Simulation summary

Formula; Space group; Theory; Result
tetragonal FePt₁₂Sn₃; P4/mmm; r²SCAN; highest spin moment in any atom-centred sphere 3.69 Bohr magnetons
tetragonal Mn₂FeF₆; P4₂/mnm; r²SCAN+U; "highest spin moment in any atom-centred sphere 4.24 Bohr magnetons; average spin splitting in the highest 1 eV of occupied states 0.055 eV; average spin splitting in the lowest 1 eV of unoccupied states 0.020 eV; altermagnetic stabilisation energy, min E_other − min EAM 3.7 meV per magnetic atom"
tetragonal NaRuO₄; I4₁/a; r²SCAN; highest spin moment in any atom-centred sphere 0.35 Bohr magnetons
Cm2PoO2; I4/mmm; r²SCAN; highest spin moment in any atom-centred sphere 6.36 Bohr magnetons
monoclinic TiMo₂S₄; C2/m; r²SCAN; highest spin moment in any atom-centred sphere 0.94 Bohr magnetons
La2MnGe4; Amm2; r²SCAN; highest spin moment in any atom-centred sphere 3.46 Bohr magnetons
triclinic PdClF₃; P1; r²SCAN+rVV10; highest spin moment in any atom-centred sphere 1.04 Bohr magnetons
tetragonal LaNbGe; I4/mmm; r²SCAN; highest spin moment in any atom-centred sphere 0.09 Bohr magnetons